Relaxed structures from a DFT study of these cases:
- an In vacancy with added 3 H near the interface of amorphous HfO2 on amorphous In2O3
- an In vacancy near the interface of amorphous HfO2 on amorphous In2O3

They can include metastable forms and reference structures, such as a clean host or a free molecule. Learned potentials proposed many of the starting structures, and made any amorphous part.

A periodic cell (H3Hf40In51O158, charge +3, net moment 1 μB), relaxed in r2SCAN:
252
Lattice="11 0 0 0 11 0 0 0 26.2338" pbc="T T T"
O 10.872 9.48 0.03
Hf 7.707 8.14 0.222
Hf 5.577 5.476 0.336
O 9.512 7.168 0.314
O 5.835 9.482 0.266
O 10.968 4.543 0.449
In 1.831 5.616 0.511
In 9.781 0.203 0.621
O 1.068 0.79 0.558
O 3.877 6.434 0.565
O 7.718 0.871 0.721
O 2.702 3.643 0.986
O 2.709 9.572 1.199
In 0.744 2.805 1.268
In 5.748 0.348 1.397
In 4.362 8.296 1.399
O 3.788 1.246 1.593
O 6.47 7.209 1.652
O 8.629 9.368 1.687
O 9.888 1.959 1.865
In 10.647 8.384 1.92
In 7.934 2.902 2.034
O 5.586 4.602 2.112
O 1.464 7.216 2.089
In 2.129 0.168 2.466
O 6.12 2.024 2.634
In 4.197 3.059 2.693
O 8.278 4.801 2.922
O 1.081 5.085 2.859
O 0.203 10.218 3.065
O 1.38 2.056 3.213
O 5.617 10.187 3.249
In 6.532 5.947 3.434
O 4.257 7.558 3.405
In 7.471 9.196 3.372
In 10.13 5.413 3.578
O 10.041 7.529 3.772
In 10.299 1.487 3.892
In 2.459 6.496 3.859
O 8.271 2.087 4.102
O 3.515 4.526 4.163
O 7.172 7.576 4.531
O 2.663 10.61 4.503
In 6.355 0.994 4.565
O 4.355 2.016 4.638
In 1.601 3.662 4.627
O 10.486 3.52 4.65
In 4.24 9.113 4.856
O 7.898 10.486 4.937
In 0.782 9.634 5.041
O 2.246 8.101 5.307
O 6.433 5.001 5.377
In 8.312 3.618 5.553
O 9.238 5.531 5.647
O 1.335 5.619 5.581
O 10.707 0.527 5.669
In 8.966 7.562 5.694
In 4.808 3.722 5.815
In 3.196 0.902 6.136
O 6.701 2.402 6.227
O 5.082 10.716 6.183
O 1.833 2.6 6.411
O 10.364 8.951 6.488
O 4.632 7.946 6.641
In 8.979 10.612 6.67
In 10.793 4.997 6.977
In 6.05 6.362 7.048
In 2.656 6.758 7.006
O 4.215 5.224 7.234
O 7.542 7.933 7.217
O 4.211 2.348 7.45
O 9.644 3.187 7.399
In 0.329 1.642 7.504
O 1.869 10.907 7.598
In 6.01 1.38 7.876
In 5.676 9.382 7.899
O 1.582 5.054 8.142
O 7.389 10.766 8.097
O 10.128 6.541 8.243
O 10.117 0.197 8.369
In 2.955 3.611 8.519
O 7.308 5.218 8.531
In 0.396 9.305 8.547
O 1.79 7.729 8.632
O 4.703 0.012 9.059
In 8.308 7.219 9.062
O 5.879 7.66 9.117
O 1.482 2.184 9.34
In 8.683 3.582 9.339
In 2.644 0.367 9.602
O 6.619 2.489 9.559
O 9.583 8.956 9.636
In 0.679 6.08 9.7
O 10.424 4.42 10.03
H 5.513 7.513 10.007
In 8.698 10.934 9.985
In 6.009 4.611 10.089
H 3.025 7.421 10.059
O 4.054 4.058 10.18
O 1.326 10.006 10.419
O 9.326 1.91 10.639
In 5.462 1.16 10.851
O 6.767 10.495 10.941
O 3.265 7.355 11.006
In 0.355 2.882 11.078
O 7.991 7.377 11.077
O 7.765 4.358 11.305
O 3.504 1.169 11.384
O 0.403 7.165 11.424
O 1.645 4.728 11.539
O 5.58 6.011 11.568
In 9.681 8.324 11.755
In 3.645 5.344 11.922
In 1.888 8.657 11.885
O 9.07 10.326 12.047
H 5.541 8.585 12.268
O 6.753 1.246 12.471
In 8.317 2.727 12.452
In 7.429 6.115 12.589
O 0.903 1.573 12.751
O 10.234 3.686 12.9
In 0.123 5.541 12.864
In 2.959 2.258 13.112
O 4.47 3.642 13.1
O 5.878 8.66 13.172
In 7.243 10.292 13.2
O 0.233 9.059 13.286
O 9.418 6.851 13.376
In 10.456 10.98 13.402
O 3.124 9.004 13.516
O 9.237 1.568 14.023
O 3.887 6.067 14.097
O 7.163 3.367 14.21
O 1.632 3.864 14.204
O 6.626 5.959 14.499
O 3.64 0.949 14.592
Hf 0.109 2.652 14.605
O 8.754 9.332 14.63
O 0.737 6.383 14.698
Hf 4.436 8.016 14.745
Hf 5.39 4.236 14.793
In 2.2 10.387 14.777
O 6.877 0.307 15.114
Hf 10.343 7.9 15.062
O 0.518 0.569 15.175
Hf 2.391 5.446 15.479
Hf 7.943 2.157 15.648
O 9.654 3.57 15.687
O 6.134 8.362 15.754
O 1.026 8.876 15.769
O 3.594 3.825 15.919
O 3.771 9.703 16.088
Hf 4.897 0.609 16.195
O 9.152 6.407 16.163
O 5.885 2.532 16.291
O 3.26 7.17 16.277
Hf 7.116 6.753 16.367
Hf 8.045 10.039 16.449
O 9.176 0.722 16.598
O 0.913 2.512 16.608
O 5.697 5.295 16.684
O 9.866 8.955 16.921
Hf 9.368 4.705 17.311
Hf 0.115 0.871 17.439
O 1.78 5.06 17.372
Hf 2.267 8.559 17.367
O 8.031 3.177 17.513
O 6.257 10.691 17.461
O 3.604 1.105 17.615
O 7.757 8.338 17.631
Hf 2.591 3.139 17.662
Hf 6.246 3.957 18.024
O 1.305 10.348 18.003
O 0.735 7.452 18.134
O 7.641 5.605 18.234
O 4.421 3.376 18.572
O 10.628 4.473 18.785
O 8.559 10.279 18.832
O 10.064 1.596 19.045
O 1.504 1.694 18.963
Hf 10.133 8.611 18.995
O 3.183 9.065 19.149
Hf 6.605 9.677 19.134
O 5.869 7.847 19.342
Hf 2.922 0.156 19.407
Hf 1.252 5.825 19.359
O 2.156 3.904 19.644
O 3.178 6.296 19.596
O 9.034 7.265 19.89
O 4.981 10.691 19.927
Hf 0.239 2.955 20.149
O 6.132 4.473 20.092
Hf 7.145 6.402 20.221
Hf 8.959 0.58 20.444
O 10.53 9.98 20.393
Hf 4.11 3.653 20.54
Hf 4.043 7.72 20.508
O 7.217 1.791 20.595
O 0.453 7.513 20.597
O 3.682 1.684 20.789
O 7.213 10.233 21.063
O 0.307 4.946 21.177
O 1.97 10.735 21.231
O 8.46 5.137 21.265
O 9.598 2.487 21.354
O 5.492 6.699 21.499
Hf 5.647 0.764 21.553
Hf 7.475 3.486 21.825
Hf 0.88 9.119 21.815
Hf 9.902 6.547 21.86
O 1.115 2.485 21.991
O 3.217 4.712 21.994
O 7.829 7.568 22.021
O 2.791 8.068 22.052
O 5.391 2.841 22.157
O 9.291 0.147 22.412
O 10.023 8.53 22.688
O 4.266 10.922 22.744
Hf 2.489 1.065 22.832
Hf 8.059 9.557 22.904
Hf 1.335 4.452 23.009
O 6.472 4.795 23.171
O 0.686 6.483 23.177
Hf 10.248 1.784 23.291
Hf 6.48 6.809 23.389
O 6.788 0.322 23.519
O 8.228 2.802 23.523
Hf 4.465 4.382 23.616
O 6.168 8.836 23.643
O 0.816 0.566 23.782
O 3.026 2.805 23.827
O 9.258 6.264 23.924
O 1.179 9.016 23.88
O 10.791 3.652 24.02
O 4.563 6.424 23.973
Hf 2.637 7.299 24.026
O 2.498 5.214 24.522
Hf 5.034 10.301 24.542
Hf 10.475 7.858 24.723
O 8.585 9.017 24.827
O 3.135 0.402 24.891
O 9.381 1.148 25.035
O 3.543 8.888 24.967
Hf 7.438 1.77 25.092
In 9.401 4.702 25.32
O 6.893 6.556 25.426
O 4.991 3.882 25.516
O 5.489 1.127 25.579
O 1.277 7.323 25.637
Hf 1.8 10.059 25.601
In 3.583 2.224 25.871
O 7.823 3.598 26.184

A periodic cell (H3Hf40In51O158, charge +3, net moment 1 μB), relaxed in r2SCAN:
252
Lattice="11 0 0 0 11 0 0 0 26.2338" pbc="T T T"
O 10.871 9.474 0.013
Hf 7.717 8.129 0.193
Hf 5.589 5.441 0.313
O 9.52 7.16 0.304
O 5.839 9.47 0.268
O 10.964 4.542 0.445
In 1.838 5.597 0.461
In 9.788 0.198 0.619
O 1.067 0.784 0.561
O 3.891 6.396 0.582
O 7.719 0.875 0.73
O 2.7 3.628 0.99
O 2.693 9.553 1.189
In 0.741 2.802 1.264
In 4.351 8.283 1.347
In 5.748 0.341 1.39
O 3.789 1.234 1.593
O 6.514 7.206 1.664
O 8.634 9.372 1.664
O 9.892 1.959 1.874
In 10.646 8.368 1.884
In 7.936 2.887 2.041
O 5.621 4.582 2.102
O 1.446 7.17 2.069
In 2.123 0.151 2.452
O 6.127 2.008 2.648
In 4.212 3.047 2.68
O 1.07 5.052 2.886
O 8.257 4.727 3.123
O 0.201 10.195 3.063
O 1.371 2.042 3.223
In 7.46 9.18 3.328
O 5.616 10.192 3.256
In 6.483 5.964 3.436
O 4.284 7.541 3.37
In 10.146 5.425 3.622
O 9.988 7.529 3.74
In 2.485 6.476 3.816
In 10.315 1.477 3.903
O 8.29 2.03 4.113
O 3.538 4.527 4.148
O 2.656 10.607 4.509
In 6.369 0.976 4.574
O 4.359 2.02 4.64
In 1.621 3.65 4.615
O 7.107 7.601 4.552
O 10.487 3.524 4.705
In 4.252 9.115 4.817
O 7.891 10.423 4.948
In 0.771 9.598 5.029
O 2.254 8.085 5.24
O 6.433 5.038 5.396
In 8.31 3.671 5.465
O 1.372 5.599 5.594
O 10.721 0.504 5.684
O 9.288 5.582 5.748
In 8.896 7.599 5.65
In 4.826 3.729 5.808
In 3.202 0.904 6.132
O 6.725 2.432 6.212
O 5.082 10.72 6.187
O 1.836 2.608 6.414
O 10.331 8.914 6.49
O 4.636 7.955 6.605
In 8.985 10.613 6.667
In 10.875 4.941 6.991
In 2.693 6.768 6.96
In 6.04 6.388 7.067
O 4.236 5.225 7.252
O 7.545 7.915 7.312
O 4.231 2.359 7.43
O 9.673 3.2 7.448
In 0.335 1.655 7.513
O 1.882 10.95 7.636
In 6.042 1.418 7.877
In 5.642 9.419 7.91
O 7.397 10.782 8.095
O 1.637 5.037 8.182
O 10.122 0.206 8.382
O 1.653 7.741 8.44
In 3.004 3.595 8.536
O 10.198 6.268 8.519
O 7.288 5.315 8.576
In 0.427 9.382 8.556
O 4.723 0.096 9.069
In 8.415 7.199 9.091
O 5.419 7.748 9.175
In 8.658 3.637 9.334
O 1.47 2.212 9.363
O 6.648 2.572 9.536
In 2.667 0.394 9.639
O 9.618 8.947 9.624
In 1.045 6.145 9.817
H 5.879 7.732 10.032
In 8.701 10.982 9.981
O 10.364 4.625 10.055
In 5.991 4.701 10.123
O 4.092 3.961 10.238
H 3.739 7.331 10.326
O 1.418 9.954 10.424
O 9.349 2.009 10.62
In 5.456 1.298 10.864
O 2.982 7.045 10.874
O 6.77 10.62 10.937
O 7.847 7.514 11.033
In 0.351 2.911 11.088
O 7.745 4.471 11.326
O 3.509 1.169 11.419
O 1.598 4.706 11.534
O 0.365 7.187 11.459
O 5.492 6.071 11.599
In 9.64 8.35 11.76
In 1.914 8.608 11.914
In 3.623 5.233 12.015
O 9.096 10.373 12.005
H 5.567 8.719 12.275
O 6.77 1.346 12.469
In 8.303 2.839 12.477
In 7.335 6.258 12.628
O 0.886 1.583 12.746
O 10.24 3.708 12.852
In 0.029 5.588 12.881
O 4.489 3.58 13.132
In 2.941 2.223 13.164
O 5.965 8.714 13.156
In 7.273 10.391 13.209
O 0.254 9.073 13.294
O 9.334 6.912 13.358
In 10.437 10.981 13.439
O 3.228 8.914 13.475
O 9.232 1.615 14.003
O 3.832 6.021 14.082
O 7.186 3.515 14.243
O 1.633 3.847 14.205
O 6.432 6.148 14.524
O 3.642 0.904 14.592
Hf 0.114 2.639 14.621
O 8.82 9.445 14.588
O 0.672 6.363 14.708
Hf 5.367 4.287 14.832
Hf 4.568 7.962 14.761
In 2.264 10.308 14.77
O 6.885 0.355 15.111
Hf 10.405 8.022 15.106
O 0.556 0.53 15.158
Hf 2.357 5.462 15.487
Hf 7.939 2.192 15.643
O 9.677 3.635 15.649
O 1.211 8.754 15.695
O 6.278 8.466 15.752
O 3.578 3.847 15.927
O 3.877 9.659 16.051
Hf 4.917 0.585 16.198
O 9.154 6.497 16.199
O 5.892 2.558 16.287
O 3.374 7.12 16.296
Hf 7.146 6.823 16.467
Hf 8.067 10.037 16.465
O 9.157 0.786 16.57
O 0.883 2.463 16.607
O 5.738 5.309 16.711
O 9.991 9.224 16.845
Hf 9.39 4.724 17.296
Hf 0.115 0.772 17.401
O 1.726 5.048 17.363
Hf 2.29 8.486 17.377
O 8.06 3.2 17.497
O 6.258 10.695 17.46
O 3.641 1.133 17.608
Hf 2.572 3.116 17.657
O 7.782 8.335 17.762
O 1.491 10.363 17.867
Hf 6.257 3.945 18.027
O 0.674 7.463 18.127
O 7.66 5.594 18.256
O 4.402 3.413 18.556
O 10.606 4.439 18.795
Hf 9.935 8.592 18.818
O 8.502 10.337 18.794
O 1.499 1.651 18.942
O 10.082 1.538 19.034
Hf 6.577 9.648 19.118
O 3.18 9.016 19.183
Hf 2.922 0.123 19.368
Hf 1.21 5.808 19.369
O 5.832 7.816 19.384
O 2.129 3.873 19.638
O 3.152 6.245 19.57
O 9.066 7.174 19.9
O 4.966 10.701 19.893
Hf 0.234 2.906 20.131
O 6.138 4.442 20.092
Hf 7.149 6.378 20.218
O 10.509 9.873 20.25
Hf 8.947 0.564 20.417
Hf 4.091 3.646 20.525
Hf 4.029 7.646 20.512
O 7.21 1.769 20.588
O 0.514 7.394 20.652
O 3.673 1.676 20.777
O 7.195 10.209 21.048
O 0.287 4.883 21.195
O 1.94 10.718 21.205
O 9.585 2.455 21.343
O 8.434 5.109 21.295
Hf 5.623 0.753 21.516
O 5.482 6.621 21.519
Hf 0.852 9.071 21.731
Hf 7.462 3.458 21.83
Hf 9.91 6.502 21.84
O 1.096 2.436 21.991
O 3.201 4.696 21.995
O 7.811 7.561 21.998
O 5.379 2.826 22.149
O 2.796 8.039 22.056
O 9.333 0.089 22.369
O 10.025 8.49 22.648
O 4.268 10.896 22.729
Hf 2.476 1.026 22.814
Hf 8.057 9.526 22.876
Hf 1.326 4.41 23.012
O 6.474 4.748 23.217
O 0.661 6.425 23.223
Hf 10.246 1.744 23.276
Hf 6.489 6.771 23.375
O 6.799 0.295 23.52
O 8.238 2.775 23.526
Hf 4.459 4.355 23.61
O 6.175 8.801 23.654
O 0.823 0.549 23.816
O 3.011 2.777 23.817
O 1.172 8.993 23.833
O 9.225 6.246 23.916
O 10.792 3.602 24.032
O 4.569 6.393 23.992
Hf 2.64 7.28 24.004
O 2.497 5.189 24.528
Hf 5.041 10.283 24.523
Hf 10.481 7.831 24.688
O 8.602 8.993 24.799
O 3.144 0.372 24.882
O 9.368 1.102 25.021
O 3.545 8.862 24.963
Hf 7.436 1.743 25.083
In 9.399 4.674 25.295
O 6.891 6.543 25.43
O 4.977 3.848 25.519
O 5.488 1.105 25.575
O 1.292 7.34 25.632
Hf 1.788 10.032 25.559
In 3.565 2.196 25.86
O 7.823 3.595 26.201

A periodic cell (H3Hf40In51O158, charge +4), relaxed in r2SCAN:
252
Lattice="11 0 0 0 11 0 0 0 26.2338" pbc="T T T"
O 10.858 9.438 0.016
Hf 7.691 8.097 0.23
Hf 5.606 5.398 0.328
O 9.496 7.122 0.289
O 5.811 9.417 0.266
O 10.97 4.504 0.467
In 1.846 5.548 0.469
O 3.902 6.35 0.549
O 1.044 0.767 0.559
In 9.774 0.158 0.65
O 7.714 0.829 0.748
O 2.7 3.591 0.996
O 2.675 9.57 1.149
In 0.735 2.779 1.303
In 4.285 8.247 1.318
In 5.749 0.278 1.426
O 3.799 1.21 1.623
O 6.515 7.131 1.676
O 8.619 9.293 1.714
O 9.88 1.908 1.914
In 10.668 8.301 1.895
In 7.924 2.817 2.045
O 1.423 7.079 2.016
O 5.646 4.489 2.09
In 2.112 0.119 2.457
O 6.148 1.919 2.715
In 4.244 2.993 2.737
O 8.349 4.73 2.832
O 1.069 4.9 2.943
O 0.201 10.141 3.057
O 1.36 1.985 3.229
O 4.193 7.545 3.322
O 5.635 10.112 3.261
In 6.628 5.821 3.386
In 7.448 9.076 3.396
In 10.136 5.326 3.613
In 2.437 6.444 3.797
O 10.042 7.45 3.765
In 10.312 1.461 3.94
O 8.289 2.049 4.193
O 3.571 4.476 4.168
O 2.643 10.593 4.517
In 1.668 3.592 4.619
O 7.159 7.436 4.6
In 6.379 0.903 4.655
O 4.377 1.962 4.71
O 10.524 3.479 4.79
In 4.204 9.078 4.771
In 0.779 9.596 5.032
O 7.929 10.366 4.969
O 6.476 4.822 5.314
O 2.235 8.057 5.282
O 1.421 5.571 5.593
O 10.744 0.508 5.714
In 8.316 3.515 5.691
O 9.212 5.492 5.678
In 9.036 7.548 5.676
In 4.828 3.614 5.912
O 5.092 10.624 6.104
In 3.241 0.839 6.191
O 6.702 2.265 6.372
O 1.893 2.543 6.38
O 4.672 7.858 6.521
O 10.378 8.944 6.518
In 9.026 10.618 6.697
In 6.153 6.349 6.752
In 10.878 4.909 6.902
In 2.71 6.732 6.985
O 4.31 5.206 7.236
O 7.527 7.977 7.236
O 9.665 3.209 7.499
In 0.419 1.666 7.556
O 4.204 2.29 7.628
O 1.933 10.949 7.699
In 5.722 9.32 7.757
In 6.015 1.309 8.136
O 10.308 6.531 8.104
O 1.658 5.01 8.182
O 7.465 10.706 8.165
O 10.186 0.229 8.411
O 7.36 5.457 8.47
O 1.858 7.737 8.638
In 0.57 9.425 8.611
In 3.146 3.723 8.694
In 8.602 7.298 8.906
O 4.738 10.794 8.948
O 5.519 7.784 9.244
O 1.571 2.281 9.368
In 8.55 3.721 9.356
O 6.768 2.618 9.49
In 2.892 0.489 9.676
In 0.712 6.082 9.676
O 9.698 8.993 9.675
H 4.824 8.03 9.882
In 8.721 0.048 9.963
H 2.871 7.464 10.001
In 6.087 5.875 10.061
O 4.437 4.481 10.189
O 10.278 4.566 10.164
O 1.504 10.138 10.472
O 9.374 1.979 10.681
O 8.027 7.114 10.901
O 3.261 7.415 10.915
O 6.715 0.202 10.997
In 0.358 2.95 11.018
O 3.724 1.716 11.201
In 5.511 2.85 11.179
O 7.357 4.31 11.409
O 0.421 7.199 11.396
O 1.719 4.775 11.487
In 9.623 8.278 11.732
In 1.895 8.697 11.898
In 3.66 5.515 12.017
O 5.568 6.387 11.966
O 8.921 10.277 12.01
O 6.733 1.157 12.093
H 5.633 8.401 12.34
In 8.408 2.799 12.443
O 0.897 1.607 12.684
In 7.51 6.077 12.738
In 0.161 5.587 12.844
O 10.257 3.746 12.891
O 4.554 3.679 13.007
In 2.938 2.303 13.094
O 5.877 8.75 13.214
O 0.168 9.086 13.238
In 10.462 0.02 13.257
In 7.229 10.307 13.303
O 9.407 6.878 13.351
O 3.123 9 13.517
O 9.226 1.562 13.955
O 7.076 3.252 14.098
O 1.647 3.85 14.171
O 3.927 6.043 14.168
O 3.629 0.982 14.546
Hf 0.109 2.645 14.601
O 6.771 5.85 14.646
O 0.727 6.391 14.682
O 8.727 9.32 14.651
Hf 4.436 8.067 14.813
In 2.214 10.402 14.805
Hf 5.4 4.26 14.86
O 6.856 0.355 15.083
O 0.483 0.547 15.089
Hf 10.387 8.02 15.117
Hf 2.374 5.465 15.508
Hf 7.932 2.19 15.633
O 9.627 3.615 15.615
O 1.17 8.795 15.687
O 6.158 8.351 15.778
O 3.576 3.826 15.892
O 3.836 9.73 16.05
Hf 4.881 0.621 16.189
O 5.89 2.583 16.28
O 9.213 6.52 16.252
O 3.283 7.166 16.32
Hf 7.135 6.789 16.484
Hf 8.065 10.047 16.483
O 9.125 0.796 16.555
O 0.858 2.456 16.584
O 5.667 5.321 16.739
O 10.008 9.306 16.867
Hf 9.387 4.719 17.287
Hf 0.073 0.769 17.395
O 1.71 5.039 17.353
Hf 2.197 8.498 17.413
O 6.224 10.689 17.424
O 8.034 3.212 17.478
O 3.616 1.151 17.598
Hf 2.546 3.107 17.662
O 7.793 8.349 17.744
O 1.482 10.395 17.848
Hf 6.236 3.958 18.042
O 0.614 7.465 18.156
O 7.651 5.592 18.253
O 4.379 3.414 18.55
O 10.591 4.424 18.79
Hf 9.863 8.597 18.807
O 8.456 10.357 18.792
O 1.476 1.659 18.928
O 10.061 1.52 19.031
Hf 6.536 9.659 19.11
O 3.148 9.031 19.178
Hf 2.897 0.13 19.379
Hf 1.183 5.795 19.392
O 5.822 7.819 19.368
O 2.11 3.871 19.636
O 3.112 6.269 19.552
O 9.039 7.17 19.915
O 4.944 10.71 19.887
Hf 0.21 2.894 20.138
O 6.113 4.44 20.095
Hf 7.124 6.373 20.238
O 10.474 9.847 20.244
Hf 8.919 0.559 20.431
Hf 4.074 3.63 20.528
Hf 4.006 7.655 20.502
O 7.187 1.759 20.591
O 0.501 7.363 20.687
O 3.641 1.667 20.784
O 7.17 10.191 21.045
O 0.265 4.86 21.2
O 1.901 10.716 21.197
O 9.569 2.433 21.344
O 8.42 5.089 21.285
Hf 5.609 0.738 21.537
O 5.452 6.631 21.504
Hf 0.822 9.068 21.741
Hf 7.44 3.447 21.84
Hf 9.878 6.484 21.851
O 1.075 2.419 21.992
O 3.183 4.685 21.981
O 7.788 7.529 22.019
O 2.774 8.052 22.045
O 5.357 2.81 22.15
O 9.312 0.07 22.376
O 9.993 8.476 22.652
O 4.238 10.876 22.727
Hf 2.464 1.022 22.816
Hf 8.025 9.514 22.884
Hf 1.318 4.369 23.018
O 6.449 4.749 23.196
O 0.69 6.421 23.183
Hf 10.219 1.731 23.295
Hf 6.437 6.772 23.384
O 6.763 0.28 23.509
O 8.209 2.725 23.515
Hf 4.435 4.344 23.608
O 6.136 8.797 23.637
O 0.813 0.537 23.83
O 2.985 2.773 23.811
O 1.138 8.983 23.841
O 9.265 6.22 23.924
O 10.764 3.595 24.034
O 4.525 6.391 23.956
Hf 2.615 7.274 23.988
O 2.486 5.168 24.52
Hf 5.018 10.27 24.534
Hf 10.434 7.847 24.7
O 8.557 8.974 24.811
O 3.141 0.388 24.88
O 9.356 1.07 25.037
O 3.497 8.859 24.961
Hf 7.428 1.723 25.102
In 9.4 4.685 25.355
O 6.873 6.522 25.419
O 4.98 3.826 25.5
Hf 1.753 10.074 25.539
O 5.489 1.068 25.605
O 1.231 7.248 25.599
In 3.579 2.187 25.884
O 7.813 3.55 26.181

A periodic cell (H3Hf40In51O158, charge +4), relaxed in r2SCAN:
252
Lattice="11 0 0 0 11 0 0 0 26.2338" pbc="T T T"
O 10.861 9.434 0.015
Hf 7.698 8.097 0.22
Hf 5.597 5.385 0.318
O 9.499 7.114 0.279
O 5.816 9.413 0.259
O 10.975 4.501 0.464
In 1.844 5.552 0.472
In 9.777 0.153 0.642
O 1.053 0.764 0.56
O 3.905 6.35 0.553
O 7.715 0.828 0.746
O 2.705 3.593 0.997
O 2.685 9.568 1.148
In 0.743 2.781 1.311
In 4.296 8.246 1.324
In 5.749 0.276 1.42
O 3.8 1.209 1.623
O 6.538 7.154 1.699
O 8.623 9.293 1.705
O 9.889 1.901 1.903
In 10.668 8.297 1.891
In 7.931 2.802 2.043
O 1.422 7.083 2.018
O 5.642 4.486 2.082
In 2.115 0.114 2.455
O 6.149 1.915 2.714
In 4.242 2.988 2.743
O 8.358 4.709 2.845
O 1.071 4.88 2.95
O 0.201 10.141 3.064
O 1.369 1.979 3.235
O 5.625 10.096 3.241
O 4.207 7.526 3.322
In 6.636 5.8 3.374
In 7.423 9.035 3.366
In 10.144 5.317 3.629
O 10.003 7.438 3.739
In 2.442 6.426 3.781
In 10.319 1.432 3.923
O 8.294 2.012 4.185
O 3.572 4.468 4.18
O 2.644 10.593 4.518
In 6.39 0.884 4.65
In 1.655 3.588 4.633
O 7.126 7.412 4.615
O 4.394 1.955 4.713
O 10.504 3.454 4.777
In 4.203 9.069 4.762
In 0.788 9.593 5.038
O 7.925 10.318 4.951
O 2.247 8.046 5.247
O 6.51 4.789 5.3
O 1.41 5.564 5.602
In 9.02 7.563 5.648
O 10.742 0.504 5.715
In 8.358 3.495 5.681
O 9.239 5.505 5.713
In 4.855 3.605 5.911
O 5.091 10.601 6.08
In 3.253 0.836 6.19
O 6.74 2.239 6.373
O 1.91 2.556 6.397
O 4.682 7.845 6.54
O 10.363 8.938 6.503
In 6.195 6.348 6.699
In 9.012 10.618 6.681
In 10.894 4.95 6.966
In 2.734 6.731 6.96
O 4.358 5.209 7.239
O 7.536 7.974 7.239
In 0.419 1.672 7.547
O 9.695 3.224 7.507
O 4.232 2.285 7.612
In 5.704 9.318 7.748
O 1.928 10.967 7.689
In 6.041 1.313 8.15
O 1.708 5.036 8.198
O 10.352 6.531 8.212
O 7.46 10.692 8.157
O 10.173 0.24 8.4
O 7.379 5.464 8.468
O 1.779 7.79 8.483
In 0.537 9.447 8.585
In 3.147 3.691 8.672
In 8.608 7.299 8.919
O 4.737 10.803 8.922
O 5.454 7.825 9.328
O 1.575 2.274 9.367
In 8.58 3.734 9.365
O 6.763 2.67 9.479
In 2.89 0.468 9.665
In 0.901 6.157 9.729
O 9.682 9.013 9.682
In 8.721 0.055 9.963
In 6.048 5.797 10.018
O 10.32 4.605 10.145
H 5.699 8.287 10.143
O 4.419 4.423 10.201
H 3.657 7.495 10.289
O 1.52 10.101 10.456
O 9.369 2.004 10.672
O 6.717 0.234 10.929
O 2.977 7.136 10.886
O 7.947 7.196 10.899
In 0.363 2.963 11.015
O 3.716 1.668 11.213
In 5.503 2.788 11.178
O 7.343 4.338 11.418
O 0.363 7.195 11.424
O 1.697 4.727 11.531
In 9.589 8.289 11.738
O 5.509 6.436 11.896
In 1.866 8.662 11.884
O 8.913 10.288 12.017
O 6.75 1.142 12.086
In 3.654 5.431 12.062
In 8.39 2.805 12.448
H 5.652 8.297 12.385
O 0.881 1.595 12.678
In 7.455 6.112 12.719
In 0.111 5.581 12.84
O 10.241 3.733 12.893
O 4.558 3.634 13.012
In 2.921 2.268 13.095
O 5.888 8.727 13.227
O 0.161 9.084 13.246
In 10.45 0.015 13.266
O 9.366 6.877 13.347
In 7.221 10.311 13.3
O 3.122 8.954 13.486
O 9.214 1.557 13.959
O 7.07 3.245 14.111
O 1.647 3.818 14.184
O 3.93 6.001 14.18
O 3.621 0.948 14.539
Hf 0.101 2.631 14.604
O 6.729 5.857 14.626
O 0.709 6.368 14.676
O 8.715 9.31 14.65
Hf 4.43 8.041 14.822
In 2.204 10.364 14.777
Hf 5.391 4.241 14.873
O 6.845 0.343 15.085
O 0.486 0.533 15.09
Hf 10.376 8.009 15.114
Hf 2.356 5.44 15.507
Hf 7.928 2.175 15.638
O 9.622 3.602 15.62
O 1.166 8.773 15.682
O 6.144 8.334 15.792
O 3.57 3.806 15.901
O 3.824 9.705 16.035
Hf 4.871 0.602 16.187
O 9.202 6.5 16.245
O 5.884 2.561 16.288
O 3.273 7.141 16.318
Hf 7.132 6.772 16.482
Hf 8.056 10.03 16.484
O 9.121 0.777 16.554
O 0.848 2.442 16.589
O 5.673 5.296 16.739
O 9.999 9.283 16.862
Hf 9.383 4.704 17.291
Hf 0.07 0.753 17.395
O 1.698 5.02 17.352
Hf 2.188 8.481 17.41
O 6.212 10.668 17.422
O 8.033 3.194 17.484
O 3.607 1.131 17.596
Hf 2.541 3.089 17.665
O 7.787 8.331 17.744
O 1.472 10.374 17.854
Hf 6.236 3.937 18.05
O 0.608 7.447 18.152
O 7.647 5.576 18.254
O 4.375 3.395 18.552
O 10.585 4.411 18.794
Hf 9.86 8.582 18.806
O 8.449 10.342 18.788
O 1.472 1.642 18.93
O 10.057 1.507 19.029
Hf 6.529 9.643 19.11
O 3.146 9.013 19.174
Hf 2.892 0.113 19.381
Hf 1.178 5.782 19.393
O 5.817 7.803 19.368
O 2.105 3.856 19.636
O 3.11 6.251 19.55
O 9.036 7.156 19.912
O 4.938 10.695 19.887
Hf 0.206 2.88 20.138
O 6.107 4.428 20.096
Hf 7.12 6.362 20.237
O 10.469 9.835 20.241
Hf 8.914 0.547 20.427
Hf 4.068 3.617 20.528
Hf 4.002 7.637 20.5
O 7.181 1.749 20.586
O 0.498 7.351 20.683
O 3.637 1.653 20.785
O 7.167 10.181 21.042
O 0.262 4.849 21.201
O 1.897 10.704 21.197
O 9.563 2.423 21.341
O 8.415 5.078 21.285
Hf 5.605 0.726 21.535
O 5.45 6.619 21.508
Hf 0.819 9.055 21.737
Hf 7.436 3.435 21.837
Hf 9.875 6.473 21.85
O 1.07 2.408 21.993
O 3.179 4.676 21.98
O 7.785 7.521 22.014
O 2.771 8.036 22.043
O 5.352 2.8 22.149
O 9.31 0.061 22.372
O 9.992 8.466 22.647
O 4.234 10.864 22.724
Hf 2.461 1.012 22.817
Hf 8.024 9.504 22.881
Hf 1.313 4.361 23.021
O 6.448 4.737 23.199
O 0.679 6.411 23.19
Hf 10.216 1.722 23.292
Hf 6.443 6.759 23.386
O 6.759 0.271 23.505
O 8.206 2.714 23.511
Hf 4.431 4.335 23.604
O 6.14 8.785 23.64
O 0.81 0.529 23.832
O 2.979 2.765 23.811
O 1.139 8.976 23.835
O 9.249 6.215 23.92
O 10.757 3.587 24.033
O 4.529 6.38 23.961
Hf 2.616 7.266 23.987
O 2.485 5.162 24.52
Hf 5.019 10.261 24.531
Hf 10.438 7.835 24.694
O 8.566 8.973 24.806
O 3.141 0.379 24.877
O 9.352 1.061 25.032
O 3.499 8.851 24.956
Hf 7.426 1.718 25.099
In 9.401 4.683 25.356
O 6.868 6.517 25.428
O 4.976 3.816 25.497
Hf 1.757 10.062 25.539
O 5.487 1.063 25.6
O 1.238 7.252 25.599
In 3.571 2.179 25.885
O 7.814 3.545 26.18
